Calculated properties

| formula | space group | method | result |
|---|---|---|---|
| Cs2Li2PaTe4 | C2/m | r2SCAN+rVV10 | calculated least direct gap 0.88 eV; calculated band gap with spin-orbit coupling 0.72 eV |
| GaMnS4Sc | Pnma | r2SCAN | hole mass (along b) 0.82 m_e; hole mass (along c) 5.0 m_e; hole mass (along a) 5.6 m_e |